First-principles data

Formula  Space group  Case  Method  Remark  Result
bare Au(111)  -  Mo atom (in ClMoO2; bonded to 2 O and Cl, and to 3 Au of the surface) of the adsorbed product of the step MoO2Cl2 → MoO2Cl* + Cl*, coverage 0.86 per nm²  r²SCAN+rVV10  the real surface's full reconstruction is left out; the product may have lower forms  bond length Mo-O 1.69 Å; bond length Mo-Cl 2.26 Å; shortest bond length Mo-Au (to the surface) 2.74 Å; longest bond length Mo-Au (to the surface) 2.96 Å; height above the adsorbate-free surface's top heavy atom 2.4 Å
cubic Y2O3  -  N-vacancy pair (N_O–v_Y), charge -1, spin 1/2, on the Y site with 6 O at a mean 2.28 Å, about C1 symmetry, nucleus: N with 1 O at 1.38 Å and 2 Y at 2.41 to 2.55 Å, part of the defect and with the most spin  HSE06  this charge is never the stable one  isotropic ¹⁴N hyperfine coupling a 29.7 MHz; axial ¹⁴N hyperfine coupling b (A∥ = a + 2b) 35.4 MHz; quadrupole coupling eQVzz/h of ¹⁴N -7.00 MHz; field-gradient asymmetry η 0.47; net spin on the atom (in its Voronoi cell) 0.730 electrons; net s spin on the atom (in its PAW sphere) 0.019 electrons
diamond(111), with one H on each top C atom, after adsorbing 2.3 H per nm²  -  reaction 1/2 H2(g) → H(surface), 0.88 nm² cell  rev-vdW-DF2//r²SCAN+rVV10  r2SCAN+rVV10 missed its lab check on metals; a rebuilt layer, which a real surface needn't reach  mean reaction energy (from zero up to this coverage) 1.11 eV
amorphous multicomponent oxide with In, Ga and Zn cations in a mole ratio of 5:1:6  -  O atom (bonded to 1 In, 1 Ga and 2 Zn; 3.08 Å from the defect) at an O vacancy with one H 2.7 Å away (charge -1; as H on metal; the missing O was bonded to 1 In and 3 Zn; the metals nearest to the vacant site are Zn at 1.6 Å, Zn at 1.8 Å, In at 2.0 Å, Zn at 2.2 Å and Zn at 3.1 Å)  r²SCAN  such values missed their lab check; a learned potential made the glass; it may ionize in a larger cell; metals trap two of the electrons, and in HSE06 such forms are almost never as stable as charge +1  quadrupole coupling C_Q of ¹⁷O -3.80 MHz; field-gradient asymmetry η 0.05
CO2* → CO* + O* over Mo(321) with a CO precoverage of 9.0 per nm²  -  1.11 nm² cell  harmonic transition-state theory on rev-vdW-DF2  this method missed its lab check on clean surfaces' barriers; the layer rearranges into a higher form than its reference, and a lower one may exist; the layer has a lower arrangement that the search missed; the barrier may be far too high, as the path may not begin at the reactant's lowest pose; the search may have missed a lower arrangement of the layer  log10 of the forward rate constant in s⁻¹ (200 °C) 6.6; log10 of the forward rate constant in s⁻¹ (300 °C) 7.9; log10 of the forward rate constant in s⁻¹ (400 °C) 8.8
a-GaZnO (Ga:Zn = 1:2)  -  24 Ga atoms, defect-free, quenched sample 4  r²SCAN  such values missed their lab check; a learned potential made the glass  mean size of the quadrupole coupling C_Q of ⁷¹Ga (over all) 14.5 MHz; mean size of the quadrupole coupling C_Q of ⁷¹Ga (over the 19 bonded to 4 O) 14.9 MHz; mean size of the quadrupole coupling C_Q of ⁷¹Ga (over the 5 bonded to 5 O) 12.8 MHz
HfN  Fm-3m  Cl migration by the interstitial mechanism, at rest Cl takes a site of N and pushes that atom out, at the highest saddle for diffusion in three dimensions, Cl next to 4 N and 4 Hf, host N displaced off the lattice sites  r²SCAN  -  Bader charge of Cl -0.80 e; Bader volume of Cl 13.5 Å³
alpha-quartz SiO2  P3221  C on O's site next to interstitial Cu, net spin 1 μB at charge -2 and 0 μB at charge -3, in a metastable form at charge -2  r²SCAN  one charge is never the lowest (negative U); an unsure charge correction; such energies were too low in their lab check  vertical emission energy if radiative (electron capture at charge -2) 0.49 eV; vertical photoionization energy (electron release from charge -3) 2.50 eV; vertical emission energy if radiative (hole capture at charge -3) 4.11 eV; vertical photoionization energy (hole release from charge -2) 6.12 eV
bare monoclinic HfO2(-111)  -  Si atom (in C4H12NSi; bonded to 2 H and N, and to O of the surface) of the adsorbed product of the step SiH2(NEt2)2 → SiH2(NEt2)* + NEt2*, coverage 0.76 per nm²  r²SCAN on r²SCAN+rVV10 geometries  the product may have lower forms  Bader charge of Si (ground state) 2.88 e; Bader charge of Si (with the core hole, counting its charge) 2.45 e; adsorbate's gain of Bader electrons with the core hole (which overstates the charge transfer) 0.29
the reaction Zr(N(CH3)2)3(Cp)* → Zr(cyclo[CCHCHCHCH])(N(CH3)2)3* + H* on Al-terminated D023-ZrAl3(110)  -  -  rev-vdW-DF2  this method missed its lab check  activation barrier from the adsorbed reactant 1.08 eV; energy of the transition state relative to the gas-phase reactant -0.55 eV
cyclo-C(CH3)CCCHCH(O) adsorption structure on Ir(100)  -  -  rev-vdW-DF2  this method missed its lab check  formation energy (against CH4(g), H2O(g) and H2(g)) 5.82 eV
Si(100)-(2×1), with one OH and one H on each dimer, and every OH on the same side of the row  -  surface O atom (bonded to H and Si, and to Sn of the adsorbate; donating an H bond to O; level with the adsorbate-free surface's top heavy atom) beside intact adsorbed SnCl4, coverage 0.85 per nm²  r²SCAN on r²SCAN+rVV10 geometries  the surface is metastable, as it has a lower form; at best metastable, as a reacted form is lower  Bader charge of O (ground state) -1.49 e; Bader charge of O (with the core hole, counting its charge) -0.93 e
Ru  Fm-3m  under a constant hydrostatic tension of 2 GPa, in tension along [100], other stresses relaxed, stress and strain counted from the hydrostatic state  r²SCAN  -  transverse strain (perpendicular to the load and to [010], at 1% tensile strain) -0.3 %; transverse strain (perpendicular to the load and to [010], at 2.5% tensile strain) -0.8 %; transverse strain (perpendicular to the load and to [010], at 5% tensile strain) -1.5 %
rutile GeO2  P42/mnm  Ga on Ge's site next to Si on Ge's site, charge +1, spin 1, about Cs symmetry, nucleus: O with 2 Ge at 1.86 to 1.87 Å and 1 Ga at 1.93 Å, 2.7 Å from the atom with the most spin, mean of 2 alike  HSE06  -  net p spin on the atom (in its PAW sphere) 0.027 electrons
initially bare rutile SnO2(110), after replacing 0.8 O per nm² by S  -  1.29 nm² cell  r²SCAN+rVV10  sensitive to the slab's thickness  highest occupied level of the slab's upper half (relative to vacuum) -7.22 eV; lowest unoccupied level of the slab's upper half (relative to vacuum) -6.41 eV
polar orthorhombic (Pca21) HfO2 with Mg on 6.25% of the cation sites and Nb on 12.5% of the cation sites  -  stress-free, one quasi-random Hf26Nb4Mg2O64 cell, lowest unconstrained path found for polarization reversal in 32 formula units  HSE06 on r²SCAN+rVV10 geometries  not checked against measurements  switching barrier 49.2 meV per formula unit
MgO  Fm-3m  Li-vacancy pair (Li_Mg–v_O), charge +1  r²SCAN  such values missed their lab check  initial-state O 1s binding-energy shift from the perfect crystal (mean over 4 atoms 2.3 Å from the defect's centre) 0.18 eV; initial-state O 1s binding-energy shift from the perfect crystal (one atom 3.1 Å from the defect's centre) -0.03 eV; initial-state O 1s binding-energy shift from the perfect crystal (mean over 4 atoms 3.8 Å from the defect's centre) 0.69 eV
monoclinic ZrO2  P21/c  Si-vacancy pair (Si_Zr–v_Zr), charge -4, C1 symmetry, local vibrational mode: the 2nd highest of 3, mainly a stretch of O-Si  r²SCAN  -  share of the mode's kinetic energy (on an O 1.58 Å from the defect's Si, the higher in share of 2 such) 0.56; share of the mode's kinetic energy (on an O 1.58 Å from the defect's Si, the lower in share of 2 such) 0.21; share of the mode's kinetic energy (on the defect's Si) 0.20
perovskite SrHfO3 with 1 In substituting for Hf and 1 H interstitial per 8 formula units  -  lowest arrangement found, stress-free, space group P1  r²SCAN+rVV10  not checked against measurements  effective coordination number of Hf 6; largest displacement of Hf from its ideal site 0.12 Å; mean bond length of In 2.137 Å; shortest bond of In 2.068 Å; effective coordination number of In 5.9; largest displacement of In from its ideal site 0.14 Å
gaseous SnH2(C2H4)  -  name: (ethylene)dihydridotin  G0W0@ωB97X-D3(BJ)//ωB97X-D3(BJ)  not checked against measurements  binding energy of occupied level 8 (counted from the highest, with levels of like energy grouped) 20.4 eV; binding energy of occupied level 9 (counted from the highest, with levels of like energy grouped) 25.4 eV
Al4Sb3As  P-43m  Li interstitial, an ordered alloy  r²SCAN+rVV10 with HSE06 band edges  a lower state may be missing  highest stable charge 1 e; lowest stable charge 0.00 e
amorphous multicomponent oxide with In, Ga and Zn cations in a mole ratio of 1:3:6  -  O atom (bonded to 1 Ga and 2 Zn; to 1 Ga and 3 Zn without the defect; 1.76 Å from the defect) at interstitial H (charge +1; as a hydroxyl; nearest metals Zn at 2.2 Å, Zn at 2.4 Å, Ga at 2.4 Å, In at 2.7 Å and Zn at 2.8 Å)  r²SCAN  not checked against measurements; a learned potential made the glass; without the cell's charged background, about 0.2 eV higher per unit of positive charge; with the core hole its sign may differ  initial-state O 1s binding-energy shift (relative to its element's mean in the defect-free film) 0.04 eV; initial-state O 1s binding-energy shift (relative to the same atom without the defect) -0.02 eV
hydroxylated hexagonal La2O3(0001) with 10.0 × 10¹⁴ OH per cm²  -  band of the antisymmetric La-O stretch of O bonded to Hf and three La (one mode per cell) at the reacting site after the step O-HfCl3* + H2O → O-HfCl2(OH)* + HCl (earlier: HfCl4 binds at O-H and loses Cl as HCl), 1.2 nm² cell  r²SCAN+rVV10  one of several forms of this termination; the product may have lower forms; less sure, as it couples to atoms that were held  share of the named motion in the band 67 %
TiSi  Pnma  Os in solid solution, rich limits set by the pure elements or spontaneous vacancies, ignoring other compounds  PBEsol on r²SCAN geometries  not checked against measurements  equilibrium activation energy of diffusion as an interstitial, from its most stable site (Ti-rich) 5.34 eV; equilibrium activation energy of diffusion as an interstitial, from its most stable site (Si-rich) 5.26 eV